First-principles data

crystal; case; functional; remark; mean polar displacement Δ_Hf along a [Å]; average Hf polar off-centering along b [Å]; avg. Hf polar shift ∥ c [Å]
perovskite SrHfO3 with 1 W for Hf and 1 Sr vacancy in 8 formula units; lowest arrangement found, stress-free, space group P1, pseudocubic axes a ≤ b ≤ c; r2SCAN+rVV10; "not checked against measurements; includes local shifts around the defects"; 0.011; 0.011; 0.030